Computed values

BN in P-6m2, sheet, 3 layers / rev-vdW-DF2 / ionization potential (IP) 5.95 eV
tetragonal K2WBrCl5 in I4mm, #107 / r2SCAN / density 3.561 g/cm^3 / mean nearest-neighbour distance 2.631 Å / unit-cell edge length a 6.940 Å / unit-cell parameter c 10.05 Å / ⟨d_NN⟩ for Cl 2.369 Å / ⟨d_NN⟩ for Br 2.525 Å
α-quartz SiO2 in P3221, (0001) surface, 12.7 Å film / PBEsol+D3(BJ) (remark: doubtful: it includes the strain energy of another functional's geometry) / surface formation energy 2.52 J/m^2 [measured: SiO2 (quartz, P3121): mean surface energy 0.78 J/m² (powder)]
cubic Ta (tantalum) in Pm-3n, #223, (001) surface plane, 3.3 Å film / revPBE / vacuum work function 4.21 eV [measured: Ta (Im-3m): work function 4.15 eV (single crystal, (001) face)]
trigonal PtSeTe(11-20) surface in P3m1, #156, 9.8 Å film / PBE / vacuum work function 4.64 eV
Heusler Ni2MgSn(110) surface, 10.8 Å film / PBEsol / mean density of states in a window of roughly ±0.2 eV centred on E_F 0.553 states/eV per atom
orthorhombic HfSiTe4(110) surface in Cmc21, #36, 7.6 Å film / HSE06 / calculated direct band gap 0.897 eV
AlN (aluminum nitride), (0001) slab, about 15 Å thick, with In for the outermost Al / r2SCAN+D3(BJ) / calculated energy gap 0.41 eV
bcc Fe in Im-3m, (111) surface, 5.6 Å film / PBEsol / net magnetization 2.37 μB per atom
trigonal TiSiC2 in P3m1, #156 / GLLB-SC / calculated largest energy gap near the Fermi level 1.916 eV / calculated HOMO-LUMO energy gap ΔE_HL 1.916 eV
orthorhombic Ta4Nb4CP7 in Imm2, #44 / PBE (remark: doubtful) / mean density of states in a window of roughly ±0.4 eV centred on E_F 0.358 states/eV per atom
monoclinic Mg2Zn3S5 in Cm, #8, neutral Zn vacancy defect (VZn) (site 2 of 3), 30-atom cell / PBEsol / mean outward relaxation of the nearest neighbours around the defect -0.022 Å / greatest distance moved by any host atom 0.082 Å